DFT results

BeCd2ZnSe4 (R3m) / HISS / calculated energy band gap 2.31 eV
L12 CrPd3 / PBEsol+DMFT (remark: not the ground state) / largest long-lived d-shell local moment in the paramagnetic state 4.282 Bohr magnetons / largest unscreened (instantaneous) d-shell local moment 4.379 Bohr magnetons
CuCoS2 (P21/m) / B1WC / cell volume per atom 15.6 Å^3/atom
NbTaCo (Imma) / r²SCAN (remark: doubtful: a missing or small moment may come from starting with too little spin, or none) / formation energy per atom 0.03 eV atom⁻¹
Cu2Te2Se (C2/m), using the Ag2Te2Se cell parameters / r²SCAN / lowest optical-branch frequency at the BZ center (negative for an imaginary mode) -94.59 cm-1
LiHg2TlSe2S2 (C2) / MACE-MPA-0 (machine-learned potential) (remark: without LO-TO splitting) / ω_max(Γ) 324 cm-1
SrMg2N2 (P-3m1), (0001)-plane biaxial strain: -1% / r²SCAN / calculated direct band gap 2.448 eV
NbPd2Pt (I4/mmm) / BEEF-vdW / density of states within about 0.4 eV of the Fermi energy 0.555 states/eV per atom / ΔH_mix relative to NbPd3 (I4/mmm) and NbPt3 (I4/mmm) -13.37 meV/atom
Sc3As2Se (Immm) / r2SCAN+SOC / density of states within about 0.2 eV of the Fermi energy 0.311 states/eV per atom
HfCuZn4 (P6/mmm) / MACE-MPA-0 (machine-learned potential) (remark: without LO-TO splitting) / ω_max(Γ) 228 cm-1
LiAg2Ga3O6 (C2/m) / MACE-MPA-0 (machine-learned potential) / formation energy per atom -1.55 eV atom⁻¹
ordered Mg0.5Cd0.5S (R3m), +1% axial strain in the [0001] direction / GW (G0W0@HSE06) / calculated energy band gap 3.51 eV
ordered Ge0.25Si0.75 (P2/m) / Tersoff (force field) / cell volume per atom 20.6 Å^3/atom
Cd3HgS2Te2 (P3m1), -1% axial strain in the [0001] direction / r²SCAN / energy relative to the unstrained structure 0.553 meV/atom / stress along the uniaxial loading direction (positive for tension) -0.584 GPa
Heusler HfCu2Al (Fm-3m) / PET-OMat-S (machine-learned potential) (remark: without LO-TO splitting) / ω_max(Γ) 250 cm-1
indium niobate (Pnc2) / r²SCAN / unit-cell parameter a 5.200 Å / cell length b 4.831 Å / unit-cell parameter c 5.807 Å / crystallographic density Dx 6.186 g/cm^3 / average distance from each atom to its closest neighbor 1.941 Å / shortest O–X distance (X in the first shell) 1.875 Å